Calculated properties

Task: estimate the GGA-PBEsol result for ordered MgZr0.5Ti0.5O3 (P4/mmm).
Answer: formation energy -2.59 eV/atom

Task: estimate the DFT-LDA result for TaWRu3Co3 (P4mm) (remark: doubtful: it includes the strain energy of another functional's geometry).
Answer: formation energy -0.13 eV/atom

Q: What does GGA-PBEsol give for Ga2AlPAs2 (Cm)?
A: The formation energy is -0.38 eV/atom.

Task: estimate the PET-OMat-S (machine-learned potential) result for CuCo7 (P4/mmm).
Answer: formation energy 0.07 eV/atom